First-principles data

Q: What does PBEsol+SOC give for Ti4NiAg in P4/mmm (on the lattice of Ti4NiCu)?
A: The calculated E_g is 0.00 eV.

Q: What does r2SCAN0 give for orthorhombic strontium dioxide (SrO2) in Cmcm (in the CaO2 lattice)?
A: The calculated E_g is 5.93 eV.

Task: estimate the HSE06 result for orthorhombic YNi4Al in Cmmm.
Answer: electronic density of states near the Fermi level (within about 0.2 eV) 0.329 states/eV per atom, Voigt–Reuss–Hill shear modulus 66.50 GPa, E_Hill 172.9 GPa, isotropic Poisson ratio (VRH) 0.300, polycrystalline longitudinal elastic wave velocity v_l 5.761 km/s and S-wave velocity of the polycrystalline material 3.080 km/s

Task: estimate the r²SCAN result for cubic Nb6TiPt in Pm-3 (remark: doubtful: the average over energy may be far from the value at the Fermi level itself, and can even change the other way).
Answer: electronic density of states near the Fermi level (within about 0.2 eV) 1.276 states/eV per atom

Task: estimate the PET-OMat-S (machine-learned potential) result for rhombohedral Ag6Au2TeSe3 in R3.
Answer: ΔE_f -0.07 eV atom⁻¹

Q: What does r²SCAN give for orthorhombic AgAl3 in Pmmm (in the NiAl3 lattice) (remark: doubtful: two programs disagree under PBEsol)?
A: The average band velocity magnitude at E_F is 10.80 10⁵ m/s.

Q: What does PBEsol give for trigonal Mg2YLu2In in P3m1?
A: The polycrystalline longitudinal elastic wave velocity v_l is 3.747 km/s, the S-wave velocity of the polycrystalline material is 2.124 km/s and the Debye temperature from elastic constants is 241.0 K.

Q: What does PET-OMAD-S (machine-learned potential) give for CaMg2NP in P4/mmm?
A: The V/N is 16.4 Å³ per atom.

Q: What does PBEsol give for rutile hafnium(IV) oxide (-2% (001) biaxial strain)?
A: The calculated minimum direct energy gap is 4.030 eV.
Measurements on unstrained HfO2 (phase not stated) find a smallest direct gap of 5.9 eV.

Q: What does BEEF-vdW give for tetragonal Co2FePd5 in I4/mmm?
A: The V/N is 14.3 Å³ per atom.

Q: What does LDA give for cubic MgZrCuZn in F-43m?
A: The V/N is 15.8 Å³ per atom.

Q: What does r²SCAN give for rhombohedral Ba3Zn3SbAs2H3 in R3 (remark: without LO-TO splitting)?
A: The highest phonon wavenumber at q = 0 (without LO–TO splitting) is 1207 cm^-1.